Computed values

When P on Si's site next to interstitial C in 4H-SiC [P63mc] (in its lowest form at each charge) is calculated with DD-r²SCAN (remark: not checked against measurements), the algebraically smallest eigenvalue of Pij, the elastic dipole tensor, in the -1 charge state with EF at the valence-band edge (positive if the crystal expands) is 1.4 eV, the middle of the three eigenvalues of the elastic dipole P, charge state q = -1, Fermi level pinned at the VBM, P > 0 for expansion is 6.8 eV and the most positive principal value of the elastic dipole tensor for charge state -1, Fermi level pinned at the VBM (positive for an expansive defect) is 36.9 eV.

When a Cl_O-V_O pair in theta-Al2O3 (in the energetically most favorable arrangement on its migration route) is calculated with DD-r²SCAN (remark: a rival form or path lies close; not checked against measurements), the algebraically smallest eigenvalue of Pij, the elastic dipole tensor, in the +1 charge state with EF at the valence-band edge (positive if the crystal expands) is 5.0 eV, the middle of the three eigenvalues of the elastic dipole P, charge state q = +1, Fermi level pinned at the VBM, P > 0 for expansion is 7.2 eV and the most positive principal value of the elastic dipole tensor for charge state +1, Fermi level pinned at the VBM (positive for an expansive defect) is 16.6 eV.

When a F_O-Sc_Hf pair in monoclinic HfO2 [P21/c] (lowest-energy configuration for each charge state) is calculated with r²SCAN (remark: not checked against measurements), the lowest principal elastic dipole moment at charge 0 (positive sign: defect expands the lattice) is -2.4 eV, the intermediate principal elastic dipole component, charge 0 (sign convention: positive = expansive) is 0.3 eV and the elastic dipole tensor, max. principal value (q = 0, > 0 for expansion) is 2.1 eV.

When a B_Mg-Li_Mg pair in B1 MgO (lowest-energy configuration for each charge state) is calculated with HSE (remark: the supercell may bias an open shell's anisotropy; not checked against measurements), the algebraically smallest eigenvalue of Pij, the elastic dipole tensor, in the -1 charge state with EF at the valence-band edge (positive if the crystal expands) is -3.1 eV, the middle of the three eigenvalues of the elastic dipole P, charge state q = -1, Fermi level pinned at the VBM, P > 0 for expansion is -1.0 eV and the most positive principal value of the elastic dipole tensor for charge state -1, Fermi level pinned at the VBM (positive for an expansive defect) is 8.2 eV.

We ran HSE on a Mg_Ga-Mn_Ga pair in wurtzite GaN (lowest-energy configuration for each charge state) (remark: not checked against measurements) and found that its lowest principal elastic dipole moment at charge 0 (positive sign: defect expands the lattice) is -0.8 eV, its intermediate principal elastic dipole component, charge 0 (sign convention: positive = expansive) is 1.5 eV and its elastic dipole tensor, max. principal value (q = 0, > 0 for expansion) is 7.2 eV.

We ran r²SCAN on a C_Si-Na_i pair in low quartz (SiO2) (lowest-energy configuration for each charge state) (remark: not checked against measurements) and found that its algebraically smallest eigenvalue of Pij, the elastic dipole tensor, in the +1 charge state with EF at the valence-band edge (positive if the crystal expands) is -8.3 eV, its middle of the three eigenvalues of the elastic dipole P, charge state q = +1, Fermi level pinned at the VBM, P > 0 for expansion is -6.0 eV and its most positive principal value of the elastic dipole tensor for charge state +1, Fermi level pinned at the VBM (positive for an expansive defect) is 1.7 eV.

We ran DD-r²SCAN on Ga on As's site next to S on As's site in zinc-blende GaAs [F-43m] (in its lowest form at each charge) (remark: the spin is unsure) and found that its algebraically smallest eigenvalue of Pij, the elastic dipole tensor, in the +1 charge state with EF at the valence-band edge (positive if the crystal expands) is -1.1 eV, its middle of the three eigenvalues of the elastic dipole P, charge state q = +1, Fermi level pinned at the VBM, P > 0 for expansion is -0.5 eV and its most positive principal value of the elastic dipole tensor for charge state +1, Fermi level pinned at the VBM (positive for an expansive defect) is 5.0 eV.

We ran r²SCAN on a P_Si-V_Si pair in zircon (ZrSiO4) (lowest-energy configuration for each charge state) (remark: the supercell may bias an open shell's anisotropy; not checked against measurements) and found that its lowest principal elastic dipole moment at charge 0 (positive sign: defect expands the lattice) is 1.8 eV, its intermediate principal elastic dipole component, charge 0 (sign convention: positive = expansive) is 2.6 eV and its elastic dipole tensor, max. principal value (q = 0, > 0 for expansion) is 11.4 eV.

We ran DD-r²SCAN on an Ag_Zn-H_i pair in zinc-blende ZnS [F-43m] (lowest-energy configuration for each charge state) (remark: not checked against measurements) and found that its lowest principal elastic dipole moment at charge 0 (positive sign: defect expands the lattice) is 7.0 eV, its intermediate principal elastic dipole component, charge 0 (sign convention: positive = expansive) is 8.2 eV and its elastic dipole tensor, max. principal value (q = 0, > 0 for expansion) is 8.2 eV.

We ran DD-r²SCAN on Au on Si's site next to interstitial Fe in diamond cubic Si [Fd-3m] (in its lowest form at each charge) (remark: the spin is unsure) and found that its algebraically smallest eigenvalue of Pij, the elastic dipole tensor, in the -1 charge state with EF at the valence-band edge (positive if the crystal expands) is 2.1 eV, its middle of the three eigenvalues of the elastic dipole P, charge state q = -1, Fermi level pinned at the VBM, P > 0 for expansion is 5.0 eV and its most positive principal value of the elastic dipole tensor for charge state -1, Fermi level pinned at the VBM (positive for an expansive defect) is 7.2 eV.

We ran HSE on a Mg_Al-Mg_Al pair in wurtzite AlN (lowest-energy configuration for each charge state) (remark: not checked against measurements) and found that its algebraically smallest eigenvalue of Pij, the elastic dipole tensor, in the -1 charge state with EF at the valence-band edge (positive if the crystal expands) is 2.2 eV, its middle of the three eigenvalues of the elastic dipole P, charge state q = -1, Fermi level pinned at the VBM, P > 0 for expansion is 19.7 eV and its most positive principal value of the elastic dipole tensor for charge state -1, Fermi level pinned at the VBM (positive for an expansive defect) is 20.1 eV.

When N on O's site next to Ta on Sn's site in rutile SnO2 [P42/mnm] (in its lowest form at each charge) is calculated with DD-r²SCAN (remark: the pair may not be bound; the supercell may bias an open shell's anisotropy; not checked against measurements), the algebraically smallest eigenvalue of Pij, the elastic dipole tensor, in the +1 charge state with EF at the valence-band edge (positive if the crystal expands) is -0.4 eV, the middle of the three eigenvalues of the elastic dipole P, charge state q = +1, Fermi level pinned at the VBM, P > 0 for expansion is 2.4 eV and the most positive principal value of the elastic dipole tensor for charge state +1, Fermi level pinned at the VBM (positive for an expansive defect) is 2.4 eV.

When a Zn_Ga-V_P pair in zinc-blende GaP (lowest-energy configuration for each charge state) is calculated with HSE (remark: not checked against measurements), the algebraically smallest eigenvalue of Pij, the elastic dipole tensor, in the +2 charge state with EF at the valence-band edge (positive if the crystal expands) is 8.0 eV, the middle of the three eigenvalues of the elastic dipole P, charge state q = +2, Fermi level pinned at the VBM, P > 0 for expansion is 11.0 eV and the most positive principal value of the elastic dipole tensor for charge state +2, Fermi level pinned at the VBM (positive for an expansive defect) is 11.0 eV.

We ran r²SCAN on a N_O-V_O pair in zircon-type HfSiO4 (lowest-energy configuration for each charge state) (remark: the supercell may bias an open shell's anisotropy; not checked against measurements) and found that its algebraically smallest eigenvalue of Pij, the elastic dipole tensor, in the +2 charge state with EF at the valence-band edge (positive if the crystal expands) is -3.9 eV, its middle of the three eigenvalues of the elastic dipole P, charge state q = +2, Fermi level pinned at the VBM, P > 0 for expansion is 3.7 eV and its most positive principal value of the elastic dipole tensor for charge state +2, Fermi level pinned at the VBM (positive for an expansive defect) is 17.9 eV.

When the point defect Os_Ge in rutile GeO2 [P42/mnm] (lowest-energy configuration for each charge state) is calculated with DD-r²SCAN (remark: not checked against measurements), the algebraically smallest eigenvalue of Pij, the elastic dipole tensor, in the +2 charge state with EF at the valence-band edge (positive if the crystal expands) is 5.8 eV, the middle of the three eigenvalues of the elastic dipole P, charge state q = +2, Fermi level pinned at the VBM, P > 0 for expansion is 6.8 eV and the most positive principal value of the elastic dipole tensor for charge state +2, Fermi level pinned at the VBM (positive for an expansive defect) is 17.1 eV.